First-principles data

dimolybdenum pentoxide (space group Cccm, No. 66) | r2SCAN+U | E$_{form}$: -1.90 eV atom⁻¹
VO (space group Pmmn) | r2SCAN+U | E$_{form}$: -2.12 eV atom⁻¹ [experiment: VO (face-centred cubic, Fm-3m): formation enthalpy -431.8 kJ/mol (298 K)]
Fe2Au5As3 (space group P21) | r2SCAN+rVV10 | E$_{form}$: 0.03 eV atom⁻¹
Cu(OH)Br (space group Pbca) | r2SCAN+rVV10 | E$_{form}$: -0.75 eV atom⁻¹